| formula | symmetry | case | functional | remark | result |
|---|---|---|---|---|---|
| Ca2Zn2As3 | P-1, triclinic | neutral Ca vacancy (VCa) (6-fold site), 28-atom cell, from the pure elements | r2SCAN+D3(BJ)-ATM | - | defect formation energy 4.05 eV |
| Zn5HgS6 | P1, triclinic | - | rVV10 | - | density 5.117 g/cm³; mean distance to the nearest neighbour 2.378 Å; lattice constant a 3.903 Å; lattice constant b 6.674 Å; lattice constant c 9.698 Å; mean distance from Hg to its 2 nearest neighbours 2.463 Å |
| Y3PtIn3Sn2 | - | thin film exposing the (10-10) face, about 13 Å thick (on the ordered crystal's own axes), with Si for the outermost Sn | PBEsol | - | calculated band gap 0.00 eV |
| Cs4RbKAs2 | P-6m2, hexagonal | - | PBEsol | doubtful: the average over energy may be far from the value at the Fermi level itself, and can even change the other way | density of states within about 0.4 eV of the Fermi level 0.631 states/eV per atom |
| AuCu4MgZn3 | Fmm2, orthorhombic | - | SevenNet-l3i5 (machine-learned potential) | - | transverse speed of sound in a polycrystal 1.517 km/s; elastic Debye temperature 212.1 K |
| La5As4S | I4/mmm | (110) surface, 9.1 Å film | TM | doubtful: it includes the strain energy of another functional's geometry | surface energy 0.73 J/m² |
| HfAu2Zn | Fm-3m, cubic | - | r²SCAN | - | density of states within about 0.2 eV of the Fermi level 0.395 states/eV per atom; mean Fermi velocity 7.622 10⁵ m/s |
| rhombohedral molybdenum diboride | - | - | LDA | - | density of states within about 0.4 eV of the Fermi level 0.299 states/eV per atom |
| La4Rh4InGa | C2/m, monoclinic | - | SevenNet-l3i5 (machine-learned potential) | - | energy of formation -0.80 eV per atom |
| NbNi3(0001) slab | P63/mmc, hexagonal | 4.3 Å film | PBEsol | - | surface energy 2.32 J/m² |
| Mg9InGa2 | P4/mmm, tetragonal | Ge dopant on a Ga site (GeGa), 25% Ge | r²SCAN | doubtful: the k-mesh, or the interpolation on it, may be too coarse | lattice constant a 4.382 Å; lattice constant c 12.95 Å |
| Ni3Fe3Cu2 | Cmmm, orthorhombic | - | PBEsol+DMFT | - | calculated band gap 0.00 eV |